formula & symmetry & method & result \\
\hline
ScPd6Pb & P4/mmm, #123 & r2SCAN meta-GGA & nearest neighbours (Pd–Pd) 2.80 Å; nearest neighbours (Sc–Pd) 2.80 Å; nearest neighbours (Pd–Pb) 2.84 Å \\
GdBiF6 & Amm2, #38 & r2SCAN meta-GGA & volume 13.0 Å³/atom \\
K2TeBr4 & I4/mmm, #139 & r2SCAN+rVV10 & electron mass (in the ab plane) 0.42 m_e; electron mass (along c) 5.4 m_e \\
Pd8BiSe2 & P-1, #2 & r2SCAN meta-GGA & plasma frequency 3.18 eV; rms Fermi velocity 3.82 ×10⁵ m/s; resistivity times mean free path 19.7 ×10⁻¹⁶ Ω m²; lowest plasma frequency 2.82 eV; highest plasma frequency 3.59 eV; resistivity times mean free path along best axis 15.4 ×10⁻¹⁶ Ω m² \\